DFT results

C₂H₆ on an otherwise clean Pd(111) surface, 0.95 intact molecules per nm² | r2SCAN+rVV10 | deformation energy of the surface 0.00 eV | deformation energy of the adsorbate 0.01 eV | interaction energy of the deformed adsorbate and surface -0.44 eV | nonlocal dispersion term of the adsorption energy -0.24 eV
outward diffusion of F at the Nb(110) surface, 1.6 F atoms/nm², from its most stable site 2.15 to 4.3 Å deep to that up to 2.15 Å deep | rev-vdW-DF2 + harmonic transition-state theory (remark: not checked against measurements) | log10 of the rate constant in s⁻¹ (200 °C) 3.7 | log10 of the rate constant in s⁻¹ (300 °C) 5.3 | log10 of the rate constant in s⁻¹ (400 °C) 6.4
Co diffusion along the coincidence interface of Rh(111) with β-Si3N4(0001), matched at 25:3 surface cells, rotated by 30°, Si3N4 strained by 2% and 2% | PBEsol (remark: the same calculation in r2SCAN missed its lab check; an idealized interface) | energy of the substitutional Co above the most stable state of Co there 0.00 eV | energy of the pair of substitutional Co and a vacancy on Rh sites above the most stable state of Co there 0.64 eV | energy of the Co interstitial or interstitialcy above the most stable state of Co there 0.92 eV
4H-silicon carbide, ruthenium interstitial, total spin moment of 1 μB in the +1 charge state and 0 μB in the 0 charge state, with a metastable structure in the +1 charge state | DD-r2SCAN (remark: one charge is never the lowest (negative U); such values missed their lab check) | relaxation energy (charge +1, from the geometry of charge 0) 0.43 eV | Huang Rhys factor (charge +1, from the geometry of charge 0) 7.8 | effective phonon energy (charge +1, along the +1/0 configuration coordinate) 48 meV | relaxation energy (charge 0, from the geometry of charge +1) 0.49 eV | Huang Rhys factor (charge 0, from the geometry of charge +1) 8.3 | effective phonon energy (charge 0, along the +1/0 configuration coordinate) 53 meV
Hf(NMe2)4 adsorbed on a free monolayer of MoSe2, coverage 0.66 per nm², intact | r2SCAN+rVV10 | shortest nonbonded distance from adsorbate H to surface Se 2.83 Å
bare zinc-blende ZnS(110), recoil ejection of S from the surface, S atom 2.05 Å below the topmost atom, with 4 S-Zn bonds to the surface, 10.14 eV recoil along the outward surface normal, 1.22 nm² cell, 0 K, single trajectory | r2SCAN molecular dynamics | force pulling the S back (at 7.01 fs) 3.67 eV/Å | force pulling the S back (at 14.68 fs) 3.90 eV/Å | force pulling the S back (at 23.01 fs) 2.79 eV/Å | force pulling the S back (at 32.09 fs) 3.13 eV/Å | force pulling the S back (at 43.26 fs) 0.97 eV/Å | force pulling the S back (at 56.77 fs) 0.76 eV/Å
bare Mo(110) surface, O atom (bonded to C and Hf, and to Mo of the surface; one of 3 alike) of intact adsorbed Hf(OiPr)4, coverage = 0.65/nm2 | RPBE ΔSCF on r2SCAN+rVV10 geometries (remark: its lab check passed, but had no case like this) | core-level O 1s binding energy (from the Fermi level, calibrated to one measured line) 531.33 eV
beta-gallia, substitutional iron impurity at the gallium site neighboring a substitutional silicon impurity at the gallium site, charge +1, spin 5/2, on the Ga site with 4 O at a mean 1.84 Å and the Ga site with 6 O at a mean 2.00 Å, about Cs symmetry, nucleus: O with 3 Ga at 1.87 to 2.09 Å and 1 Fe at 2.12 Å, 2.12 Å from the atom with the most spin, mean of 2 alike | HSE06 | net p spin on the atom (in its PAW sphere) 0.056 electrons